DFT results

rhombohedral AlF3(01-12) with a tetragonal Ti5Si4(101) overlayer | r2SCAN+rVV10 with HSE06 band edges (remark: this method failed a lab check: a barrier's change between two metals on one substrate) | n-type Schottky barrier height 2.88 eV | p-type Schottky barrier height 7.87 eV
F as an interstitial at the interface of In0.5Ga0.5As on InP(001), 0.72×10¹⁴ per cm² | r²SCAN | bulk-to-interface segregation energy ΔE_seg (InP bulk reference) -0.16 eV | bulk-to-interface segregation energy ΔE_seg (In0.5Ga0.5As bulk reference) -0.25 eV
Pnma BaSi2O5(100) on R-3m RbLuO2(10-14) | r2SCAN+rVV10 | work per unit area to separate the interface into two free surfaces 0.72 J m⁻² | minimum distance across the interface d_min 2.49 Å | interfacial dipole energy -0.57 eV
film of tetragonal CuAl2(101) on orthorhombic SrTa2O6(101) | r2SCAN+rVV10 | minimum distance across the interface d_min 1.78 Å | interfacial dipole energy 2.53 eV